Computed values

At the rev-vdW-DF2 level, BaSrZrTiO₆ [F4̄3m, No. 216] shows a mean electron effective mass of 0.59 electron masses.
According to DFT (LDA), K₂PdHg₂Cl₈ [C2/m, No. 12] (+3% biaxial strain in the (100) plane, other dimensions held) (remark: doubtful: it relaxed to a cell whose proportions differ from the given one's by over 8%) has a mean electron effective mass of 2.04 electron masses.
According to DFT-r2SCAN, C [C2/m] (+0.5% uniaxial strain along [100]) has a mean electron effective mass of 0.43 electron masses. In experiments on unstrained C (diamond, Fd-3m), the electron mass is 0.386 m_e (single crystal, conductivity, time-resolved cyclotron resonance).
According to DFT (LDA), C16H11IO [P1] (at 2 GPa) has a mean electron effective mass of 2.27 electron masses.
At the DFT-PBEsol level, RbGaHf₂O₆ [P4/mmm, No. 123] (+4.5% biaxial strain in the (110) plane) shows a mean electron effective mass of 0.44 electron masses.
At the HSE12s level, a freestanding sheet of ordered SnSe₀.₇₅Te₀.₂₅ (+2.25% biaxial strain in its plane) shows a mean electron effective mass of 0.18 electron masses.
At the DFT-r2SCAN level, Cs₂TlCl₅ [I4mm, No. 107] (+0.75% uniaxial strain along [110]) shows a mean electron effective mass of 0.71 electron masses.
According to MS2, Ca3WO6 [P21/c] (+2.4% uniaxial strain along [100], other dimensions held) has a mean electron effective mass of 1.13 electron masses.